First-principles data

We ran r²SCAN+D3(BJ) on Ag$_{Cd}$ (site 1 of 3) in monoclinic ordered Cd$_{0.6}$Zn$_{0.4}$S$_{0.8}$Te$_{0.2}$ in C2 (1 out of 9) and found that its calculated gap between the highest occupied and lowest unoccupied levels is 0.000 eV.
When Se$_{C}$ (site 1 of 7) in 21R-SiC (3.57% Se substitution) is calculated with v2-sregTM, the calculated gap between the highest occupied and lowest unoccupied levels is 0.109 eV.
We ran B3PW91 on S substituting for Cl in BaO6Cl2 in Fdd2 (1 in 8) and found that its calculated gap between the highest occupied and lowest unoccupied levels is 3.427 eV, its total spin moment per cell is 1 Bohr magnetons and its largest on-site spin moment is 0.233 Bohr magnetons.
We ran LDA on Pb$_{Al}$ in trigonal ordered In$_{0.5}$Al$_{0.5}$B$_2$N$_3$ in P3m1 (1 out of 4) and found that its calculated gap between the highest occupied and lowest unoccupied levels is 0.000 eV.
When neutral V$_{Sb}$ in tetragonal K$_2$NaSbO$_4$ in I$\bar{4}$ (supercell of 32 atoms) is calculated with HSE, the calculated gap between the highest occupied and lowest unoccupied levels is 1.707 eV, the total spin moment per cell is 5 Bohr magnetons and the largest on-site spin moment is 1.204 Bohr magnetons.
When a neutral Ni-on-Mg antisite in Mg6NiO8 in Fm-3m (30-atom cell) is calculated with HSE, the calculated gap between the highest occupied and lowest unoccupied levels is 2.541 eV, the total spin moment per cell is 2 Bohr magnetons and the largest on-site spin moment is 1.735 Bohr magnetons.
We ran N12 on neutral V$_{N}$ (site 2 of 2) in orthorhombic Ga$_4$N$_3$P in Pmn2$_1$ (supercell of 32 atoms) and found that its calculated gap between the highest occupied and lowest unoccupied levels is 0.000 eV.
We ran HSE on hexagonal Mo$_3$GaSe$_3$ in P6$_3$/m and found that its calculated gap between the highest occupied and lowest unoccupied levels is 0.000 eV.
We ran WC on neutral Ga$_{Al}$ (site 2 of 3) in monoclinic ordered Ga$_{1.5}$Al$_{1.5}$NP$_2$ in Pm (supercell of 24 atoms) and found that its calculated gap between the highest occupied and lowest unoccupied levels is 0.159 eV.
When Sn substituting for I (site 3 of 4) in BaPdI4O12 in P1 (25% Sn) is calculated with HSE, the calculated gap between the highest occupied and lowest unoccupied levels is 1.633 eV, the total spin moment per cell is 1 Bohr magnetons and the largest on-site spin moment is 0.423 Bohr magnetons.
When trigonal Ba$_3$NiGe$_2$O$_8$ in P$\bar{3}$m1 is calculated with HSE, the calculated gap between the highest occupied and lowest unoccupied levels is 5.025 eV and the largest on-site spin moment is 1.786 Bohr magnetons.
When In$_{Ga}$ in SC16 GaAs (1 out of 16) is calculated with r²SCAN+rVV10, the calculated gap between the highest occupied and lowest unoccupied levels is 0.018 eV.